DFT results

r2SCAN meta-GGA predicts that orthorhombic CoNi₂ (Immm) has a formation energy of -0.01 eV/atom.
r²SCAN+U predicts that triclinic O₇Si₂V₂ (P1̄) has a shear modulus of 80 GPa and a Young's modulus of 209 GPa.
an optimally tuned hybrid with spin-orbit coupling predicts that monoclinic KNa₃O₅W (C2/m) has a computed band gap of 6.74 eV.
r²SCAN+rVV10 gives In3AlAs4 (I-42m) a density of 5.24 g/cm³, an energy above competing phases of 3 meV/atom and a cohesive energy of 3.41 eV/atom.
r2SCAN meta-GGA gives tetragonal Ga₄Ti₂Y (I4/mmm) a net magnetic moment of 0.00 μB/atom.
PBE0 predicts that tetragonal O₃₂SbSi₇Zr₈ (I4̄) has a formation energy of -3.07 eV/atom.
r²SCAN+rVV10 predicts that rhombohedral B₂BaO₇Sb₂ (R32) has a formation energy of -2.31 eV/atom.
r2SCAN meta-GGA predicts that hexagonal B₂LaRu₃ (P6/mmm) has a net magnetic moment of 0.00 μB/atom.
r²SCAN+U predicts that monoclinic O₄₈Si₁₆SnW₇ (C2) has a density of 4.91 g/cm³ and an energy above competing phases of 80 meV/atom.
r2SCAN meta-GGA gives tetragonal CIn₂Ir₂Ni₄ (P4/mmm) (remark: with spin-orbit coupling) an energy above competing phases of 39 meV/atom.
r2SCAN meta-GGA gives interstitial Mg in PtSi64 (R-3m) a voltage for one added Mg atom of -0.78 V, a volume that one added Mg atom takes up of 6.8 Å³ and a change of the cell's net moment with one Mg atom added of 0.00 μB.
r²SCAN+D4 predicts that rhombohedral BiSb₂Te₄ (R3̄m) has a barrier to sliding of 4.87 meV/Å² and a barrier to sliding, at the harder gap if there are two of 4.87 meV/Å².
PBEsol, at the ground state's structure predicts that BaLa2ZnO5 (I4/mcm) has an estimated depth of Ce³⁺'s 5d level below the conduction band of 0.10 eV.
r²SCAN+rVV10 predicts that the (0001) rhombohedral Br₆Li₂Mn surface (R3̄) has an ionization energy of 7.34 eV.
r²SCAN+rVV10 predicts that the (131) surface of B33 HfPt (Cmcm) has a surface energy of 2.32 J/m2.
r2SCAN meta-GGA gives Sr2Cu3O5 (Cmmm) a net magnetic moment of 0.00 μB/atom.
r2SCAN meta-GGA gives the (102) surface of MgInAlTe4 (I-4) a surface energy of 0.43 J/m2.
r2SCAN meta-GGA gives the (111) melilite-type Be₂GeLa₂O₇ surface (remark: may be polar) a surface energy of 1.28 J/m2.
r2SCAN meta-GGA gives interstitial Mg in inverse spinel Zn2SnO4 (Imma) a change of the cell's net moment with one Mg atom added of 0.00 μB.
r2SCAN meta-GGA gives La3Ni2Ga3 (C2/m) a net magnetic moment of 0.00 μB/atom.
HSE06 hybrid DFT predicts that cubic GePtTe (P2₁3) has a complexity factor of the holes in HSE06 of 9.1, a hole mass in HSE06, in the lightest direction of 0.22 mₑ, a hole mass in HSE06, in the heaviest direction of 0.22 mₑ, a least vertical distance from the holes' band to the next, near its edge, in HSE06 of 0.52 eV, an assured complexity factor of the holes in HSE06 of 9.1 and an assured density-of-states mass of the holes in HSE06 of 0.96 mₑ.
r2SCAN meta-GGA gives monoclinic As₇Au₈BiO₃₂ (C2) a formation energy of -0.73 eV/atom.
r2SCAN meta-GGA gives orthorhombic BaS₄SnZn (Fdd2) a bulk modulus of 36 GPa.
DD-r²SCANH with spin-orbit coupling predicts that SrCaMgSi2O7 (P21) has a computed band gap of 8.44 eV.
r2SCAN meta-GGA predicts that the (112̄0) rhombohedral Bi₆O₁₂W surface (R3̄) has an adsorption energy of H on an anion of 0.65 eV.
r²SCAN+rVV10 predicts that orthorhombic CoErGa (Pnma) has a bulk modulus of 89 GPa.
r2SCAN meta-GGA predicts that Ba4Pd3Cu (Pmm2) has a volume of 31.1 Å³/atom.
r²SCAN+rVV10 gives monoclinic Bi₇S₄₈Sb₂₄V (Cm) a density of 5.00 g/cm³, an energy above competing phases of 38 meV/atom and a cohesive energy of 3.31 eV/atom.
a fit to the RPA's screening (on r²SCAN's bands) predicts that NASICON-type As₃KO₁₂Zr₂ has an inverse range of the screening of 1.27 Å⁻¹.
r²SCAN+rVV10 gives BiTeSe3 (P1) a formation energy of -0.16 eV/atom.
r2SCAN meta-GGA predicts that the (110) cubic Ag₃Ge₅P₆ surface (I4̄3m) (remark: perhaps lowered by a distortion) has a surface energy of 1.00 J/m2.
r²SCAN+rVV10 gives monoclinic NiOsSb₄ (C2/m) a net magnetic moment of 0.00 μB/atom.